Crystal & Space group & Case & Method & Remark & Result \\
\hline
C & #227 & Va$_\text{C}$-Ge$_\text{C}$ complex, lowest-energy configuration for each charge state & hybrid DFT (HSE06) & - & trap level E$_t$ − E$_v$ (-/2-) 2.79 eV; pressure coefficient of ε(-1/-2) − E$_V$ 2 meV/GPa; shift per unit pressure of the (-1/-2) trap depth measured from the conduction band edge, E$_C$ − E$_T$ 3 meV/GPa \\
N on O's site in amorphous In-Zn oxide (In:Zn = 1:1) & - & at an O site originally bonded to In at 2.08 Å, In at 2.09 Å, In at 2.26 Å, In at 2.33 Å & DFT (r2SCAN) & a learned potential made the glass; not checked against measurements, and a related check on crystals missed; one site in one model; includes a lasting rearrangement of the glass & trap level E$_t$ − E$_v$ (+/-) 0.38 eV \\
chlorine adatom on free-standing single-layer 1T-HfSe$_2$ & - & - & rev-vdW-DF2 & depends on the cell's size; one charge is never the lowest in HSE06 (negative U); such values missed their lab check & trap level E$_t$ − E$_v$ (+/0) -0.42 eV; donor ionization energy (+/0) 0.99 eV; charge-state transition energy E(+1/0) on the absolute vacuum scale -6.11 eV \\
β-N$_4$Si$_3$ & - & Os$_\text{Si}$, total magnetization (μB): 0 for q = -2, 1 for q = -3 & HISS & one charge is never the lowest (negative U); the spin is unsure; this method missed its lab check & trap level E$_t$ − E$_v$ (2-/3-) 4.67 eV; trap depth E$_c$ − E$_t$ (2-/3-) 1.96 eV \\
Si2ON2 & Cmc21 & interstitial As & r2SCAN with HSE06 band edges & a lower state may be missing; the host's gap may be too narrow & trap level E$_t$ − E$_v$ (+/0) 3.33 eV; donor ionization energy (+/0) 3.29 eV; acceptor ionization energy (0/-) 3.98 eV; trap depth E$_c$ − E$_t$ (0/-) 2.63 eV \\
ZnInGaO4 & R3m & Si on Ga's site & HSE06 + a hydrogenic model with r2SCAN's band mass & the host's gap may be too narrow; this method missed its lab check & trap level E$_t$ − E$_v$ (+/0) 3.01 eV; donor ionization energy (+/0) 0.03 eV \\
AlN (aluminum nitride) & - & Ti$_\text{i}$ & DD-RSH-CAM & a lower state may be missing; less sure for a partly filled d or f shell; this method missed its lab check & trap level E$_t$ − E$_v$ (+/0) 5.63 eV; donor ionization energy (+/0) 0.76 eV \\
zinc-blende GeSi & #216 & Cr$_\text{i}$ & DD-RSH-CAM & a lower state may be missing; a less sure level; may be too deep; less sure for a partly filled d or f shell; this method missed its lab check & trap level E$_t$ − E$_v$ (+/0) 0.98 eV; donor ionization energy (+/0) 0.03 eV \\
GaN (gallium nitride) & - & Va$_\text{N}$, total magnetization (μB): 0 for q = +1, 1 for q = 0 & hybrid DFT (HSE06) & - & trap level E$_t$ − E$_v$ (+/0) 3.10 eV; donor ionization energy (+/0) 0.11 eV \\
ZnSe (zinc selenide) & - & Si$_\text{Zn}$ & hybrid DFT (HSE06) & the host's gap may be too narrow & trap level E$_t$ − E$_v$ (2+/0) 1.82 eV; trap depth E$_c$ − E$_t$ (2+/0) 0.61 eV \\
α-quartz O$_2$Si & #154 & Sn$_\text{Si}$-Mg$_\text{Si}$ complex, total magnetization (μB): 1 for q = +1, 0 for q = 0 & DD-r2SCAN & it has rearranged away from the named sites; the same atoms are lower as another defect & trap level E$_t$ − E$_v$ (+/0) 3.22 eV; donor ionization energy (+/0) 7.36 eV \\
In4AsP3 & P-43m & F on P's site, an ordered alloy & hybrid DFT (HSE06) & - & trap level E$_t$ − E$_v$ (2+/0) 0.55 eV; trap depth E$_c$ − E$_t$ (2+/0) 0.60 eV \\